First-principles data

crystal; space group; case; functional; remark; result
ordered Si0.5Ge0.5; Pmma; (100) biaxial strain, ε = -1%; rSCAN; -; "elastic strain energy 2.747 meV atom⁻¹; average of the two in-plane principal stresses (tension taken as positive) -2.053 GPa"
ordered Zr0.25Ti0.75O2; P1; (001) biaxial strain, ε = +1%; GFN1-xTB (tight binding); doubtful: it relaxed to a cell whose proportions differ from the given one's by over 8%; volume 11 Å³/atom